Computed values

K3VO4 [P213]; DD-r²SCANH; excess of the smallest direct bandgap over the fundamental bandgap at the DD-r2SCANH level: 0.00 eV
LiCuSe [I4/mmm]; r²SCANh; net magnetization: 0.00 μB/atom